First-principles data

SbF₃ in Pnma by r2SCAN+rVV10 → formation energy -2.50 eV/atom; vs experiment: SbF3 (orthorhombic, Ama2): formation enthalpy = -915.5 kJ/mol (298 K)
Pd₂PtBi₂ in R3̄m by DFT (r2SCAN) → formation energy -0.21 eV/atom
TlGaAl2Cl8 in P-3m1 by r2SCAN+rVV10 → formation energy -1.55 eV/atom
Ba2AgZn3Sn4 in P-4m2 by DFT (r2SCAN) → formation energy -0.45 eV/atom
La₈As₃NS₃ in R3̄m by r2SCAN+rVV10 → formation energy -1.88 eV/atom
KBeSnCl₅ in C2/c by r2SCAN+rVV10 → formation energy -1.64 eV/atom
Y₂Ni₁₂Si₇ in P6̄ by DFT (r2SCAN) → formation energy -0.67 eV/atom
CaPdAu in Imma by DFT (r2SCAN) → formation energy -0.75 eV/atom
Tl3CeTe3 in P21/m by r2SCAN+rVV10 → formation energy -0.81 eV/atom
Ba₂MgAg₄In₃ in P4̄m2 by DFT (r2SCAN) → formation energy -0.32 eV/atom
V2MoCr2 in R-3m by DFT (r2SCAN) → formation energy 0.04 eV/atom
ZrTa₃N₆ in P2₁/m by DFT (r2SCAN) → formation energy -1.38 eV/atom
Nd4V5Si4O22 in P-1 by r2SCAN+U → formation energy -3.17 eV/atom
Y₅C₂I₉ in P2₁/c by r2SCAN+rVV10 → formation energy -1.43 eV/atom
Mn2Fe4Ge2C in Fmmm by DFT (r2SCAN) → formation energy 0.03 eV/atom
YbPS₄ in I4₁/acd by DFT (r2SCAN) → formation energy -1.05 eV/atom
Ca4Ce3NpN8 in R-3m by DFT (r2SCAN) → formation energy -1.52 eV/atom
CoCrWO₆ in P4₂nm by r2SCAN+U → formation energy -1.95 eV/atom
Zr₅GaSb₂ in I4/mcm by DFT (r2SCAN) → formation energy -0.80 eV/atom
Y2Au3Ga5 in Cmc21 by DFT (r2SCAN) → formation energy -0.66 eV/atom
Bi₂InO₆ in P321 by DFT (r2SCAN) → formation energy -1.18 eV/atom
NpAgSb₂ in P4/nmm by DFT (r2SCAN) → formation energy -0.62 eV/atom
Ca₆AuIn₅ in Cmmm by DFT (r2SCAN) → formation energy -0.61 eV/atom
Sr₃Fe₂WO₉ in C2/m by r2SCAN+U → formation energy -2.61 eV/atom